GdH9C6O9 (space group P21, #4) by r2SCAN (remark: the magnetic order is undecided) -> maximum local magnetic moment 6.90 μ_B, volume magnetization μ_0M 0.33 T, energy of the lowest non-ferromagnetic order relative to the ferromagnetic state 0.0 meV per magnetic atom